Simulation summary

P4O9 [R3m] by r2SCAN+D4 -> enthalpy of formation -2.0 eV/atom
Ag2TeO6 [C2/m] by r2SCAN -> enthalpy of formation -0.3 eV/atom